Simulation summary

| crystal | symmetry | case | functional | ionisation energy [eV] |
|---|---|---|---|---|
| ilmenite-type cadmium titanate | - | (0001) surface | DFT-r2SCAN | 5.81 |
| HgIn4P4S | R3m | (11-20) surface | DFT-r2SCAN | 5.55 |
| rock-salt magnesium sulfide | - | (100) surface | r2SCAN+rVV10 | 5.73 |
| Y3InO6 | Ia-3 | (111) surface | DFT-r2SCAN | 5.82 |
| α-cadmium chromate | - | (011) surface, treated as non-magnetic | r2SCAN+rVV10 | 7.76 |
| calcium metaborate (CaB2O4) | Pbcn | (001) surface | r2SCAN+rVV10 | 6.48 |
| ZnGaAsS | R3m | (11-20) surface | r2SCAN+rVV10 | 5.44 |
| Li2HfN2 | P-3m1 | (0001) surface | DFT-r2SCAN | 2.30 |
| AgIn3P2Te2 | P-4m2 | (001) surface | r2SCAN+rVV10 | 5.41 |
| AgAl3Sb2Te2 | P-4m2 | (001) surface | DFT-r2SCAN | 5.23 |
| LuSbS3 | P2_1/m | (001) surface | r2SCAN+D4 | 5.94 |
| LaZn2PN4 | I-42m | (102) surface | r2SCAN+rVV10 | 4.28 |
| Cu2Ta4O11 | C2/c | (10-1) surface | DFT-r2SCAN | 5.11 |
| Cu2MgSiS4 | I-42m | (001) surface | DFT-r2SCAN | 5.10 |
| Ag2ZnSiTe4 | I-42m | (102) surface | r2SCAN+rVV10 | 5.30 |
| Sr2Ca(BO3)2 | C2/c | (20-1) surface | DFT-r2SCAN | 5.00 |